## MgCdZn₄S₆ [R3m, no. 160]
DD-PBE0 results
calculated width of the largest electronic gap close to EF: 3.075 eV
calculated E_LUMO − E_HOMO: 3.075 eV

## TaIrZn2 [F-43m]
HSE06 results
calculated band gap: 0.46 eV

## Sr2PbO4-type Cd2SnO4, Re dopant on a Sn site, 1 in every 4 substituted
LDA results
remark: doubtful: the moment doesn't fit the electron count, so bands are partly filled on this k-mesh
M_tot per cell: 2.604 μ_B
largest single-site spin moment (m_max): 2.007 μ_B

## Sc₈SnSb₅ [I4̄, no. 82], Sn_Sb× defect (site 2 of 2), supercell of 28 atoms
optPBE-vdW results
density of states within about 0.4 eV of the Fermi energy: 0.942 states/eV per atom